First-principles data

We ran r2SCAN ΔSCF on r2SCAN+rVV10 geometries on a Nb atom (bonded to 5 N) of gaseous pentakis(dimethylamido)niobium (Nb(NMe2)5) (isolated gas-phase molecule) (remark: its lab check passed, but lacked some of these elements; less sure for a transition metal in a compound) and found that its Nb 3d5/2 CLS relative to Nb coordinated to 5 Cl in an isolated NbCl5 molecule is -4.56 eV, its initial-state term of ΔEB(Nb 3d5/2) relative to Nb attached to 5 Cl in NbCl5 gas is -4.06 eV and its Nb 3d5/2 final-state shift (screening part only) vs. Nb bonded to 5 Cl in NbCl5(g) is -0.50 eV.
When a Nb atom (bonded to 5 O, and to O of the surface) of intact adsorbed Nb(OEt)5 on (101) face of alpha-cristobalite SiO2 carrying 4.9 hydroxyls per square nanometre as single silanols (coverage 0.61 × 10¹⁴ cm⁻²) is calculated with PBEsol ΔSCF on r2SCAN+rVV10 geometries (remark: not checked against measurements; less sure for a transition metal in a compound), the core-level Nb 3d5/2 binding-energy shift (relative to Nb bonded to 5 O in gaseous Nb(OEt)5) is 0.02 eV.
We ran HSE06 ΔSCF on r2SCAN+rVV10 geometries on a Nb atom (bonded to 5 Cl, and to O of the surface) of intact adsorbed NbCl5 on amorphous Al2O3 surface at a coverage of 7.2 OH per nm² (coverage 0.90 × 10¹⁴ cm⁻²) (remark: not checked against measurements; one small patch, and a learned potential made the glass; the surface is metastable, as it has a lower form; less sure, as electrons probably drifted into a level that the hole pulls down; less sure for a transition metal in a compound) and found that its Nb 3d5/2 CLS relative to Nb coordinated to 5 Cl in an isolated NbCl5 molecule is -1.52 eV.
When a Nb atom (bonded to H and 5 Cl) of intact adsorbed NbCl5 on Si(100)-(2×1), with one H on each dimer atom (coverage 0.85 per nm²) is calculated with HSE06 ΔSCF on r2SCAN+rVV10 geometries (remark: not checked against measurements; less sure, as electrons probably drifted into a level that the hole pulls down; less sure for a transition metal in a compound), the Nb 3d5/2 CLS relative to Nb coordinated to 5 Cl in an isolated NbCl5 molecule is -2.41 eV.
When a Nb atom (bonded to 5 Cl, and to Al of the surface) of intact adsorbed NbCl5 on bare RuAl(110) (coverage 1.00 per nm²) is calculated with RPBE ΔSCF on r2SCAN+rVV10 geometries (remark: not checked against measurements; at best metastable, as a reacted form is lower; less sure for a transition metal in a compound), the Nb 3d5/2 BE shift from Nb with 5 bonded Cl neighbors in NbCl5 vapor (WF of the adsorbate-free surface added) is -5.08 eV.